Simulation summary

1. HfSiO4 (hafnium orthosilicate) [No. 109]: SevenNet-l3i5 (machine-learned potential) (remark: doubtful: the cell and its end members may not have kept one structure) energy of mixing from HfO2 and SiO2 in the P42/mnm structure 155.0 meV/atom